Computed values

[r²SCAN+rVV10] orthorhombic CsPbPS4(001) slab (#62): surface energy = 0.3 J/m²
[r²SCAN+rVV10] tetragonal CuGa2AsTe2(116) slab (#119): surface energy = 0.6 J/m²
[r2SCAN meta-GGA] rhombohedral Fe4Co8GaSi3(11-20) slab (#166): surface energy = 2.4 J/m²
[r2SCAN meta-GGA] orthorhombic LiSrTa2O6F(011) slab (#74): surface energy = 1.0 J/m²
[r2SCAN meta-GGA] orthorhombic PrThCo4(010) slab (#47): surface energy = 1.7 J/m²
[r2SCAN meta-GGA] trigonal ZrTa2C3(10-12) slab (#164): surface energy = 1.7 J/m²
[r2SCAN meta-GGA] hexagonal Ta2Co3Si(11-22) slab (#194): surface energy = 2.8 J/m²
[r2SCAN meta-GGA] monoclinic LiInSn2Se6(110) slab (#9): surface energy = 0.2 J/m²
[r2SCAN meta-GGA] tetragonal Al2MoO6(110) slab (#136): surface energy = 0.8 J/m²
[r²SCAN+rVV10] rhombohedral CuSb3(02-21) slab (#166): surface energy = 0.5 J/m²
[r2SCAN meta-GGA] Mg2HgTe3 (Imm2), (100) surface: surface energy = 0.3 J/m²
[r2SCAN meta-GGA] orthorhombic YMoC2(102) slab (#62): surface energy = 1.8 J/m²